Computed values

Calculations on Au2GeSr (Cmcm, No. 63) with DFT (r2SCAN) yield a Vzz at the Sr nucleus of 4.52 ×10²¹ V/m², a Sr quadrupolar asymmetry parameter ηQ of 0.92, a modulus of the strontium nuclear quadrupole coupling e²Qq/h of 33.3 MHz, a frequency of the uppermost Sr NQR line of 5.15 MHz, a Vzz at the Ge nucleus of 5.85 ×10²¹ V/m² and a Ge quadrupolar asymmetry parameter ηQ of 0.65.